Task: estimate the PBEsol result for the (11-20) surface of Ge2 S1 Se2 Sn1 (space group #156) (film thickness 7.9 Å).
Answer: calculated band gap 0.78 eV

Q: What does PET-OMat-S (machine-learned potential) give for a neutral Sb monovacancy (next to 4 Ga) in ordered In0.25Ga0.75Sb (space group #38) (32-atom supercell, elemental reference states)?
A: The formation energy is 2.61 eV.

Q: What does PBE give for a substitutional P impurity at the Se site (site 2 of 6) in ordered Mg0.5Zn0.5Se (space group #156) (substitution level 1/18)?
A: The lattice constant a is 4.124 Å, the lattice constant c is 20.50 Å, the mean distance from the doped site to its 4 nearest neighbours is 2.519 Å and the change in volume per atom is -0.301 %.

Q: What does LDA give for the (010) surface of Ba2 Si6 Sr1 (space group #12) (film thickness 4.0 Å)?
A: The work function is 3.34 eV.

Task: estimate the r2SCAN result for Cl2 Mg1 Na4 Te2 (space group #139).
Answer: lowest optical phonon at the zone centre (negative if imaginary) 45.80 cm⁻¹

Q: What does PBEsol give for In3GaAlP5 (space group R3m)?
A: The calculated band gap is 0.78 eV.

Q: What does PBEsol give for Zn substituting for Al (next to 1 As and 3 Sb) in Al6As2PSb3 (space group P31m) (1 in 18)?
A: The lattice constant a is 7.143 Å, the lattice constant c is 6.886 Å, the mean distance from the doped site to its 4 nearest neighbours is 2.535 Å and the change in volume per atom is -0.682 %.

Task: estimate the LDA result for the (0001) surface of hexagonal MoSi2 (film thickness 8.8 Å).
Answer: work function 4.47 eV
Experiment gives MoSi2 (I4/mmm) a work function of 4.5 eV.